TaCrMo4C4 (space group P2/m); GGA-PBEsol; mixing energy relative to TaMo2C2 and CrMo2C2 in the R-3m structure: 16.59 meV atom⁻¹; Poisson's ratio (Voigt–Reuss–Hill average): 0.315; aggregate compressional wave velocity V_P: 6.835 km/s; polycrystalline transverse sound velocity: 3.552 km/s; Debye temperature from elastic wave velocities: 528.3 K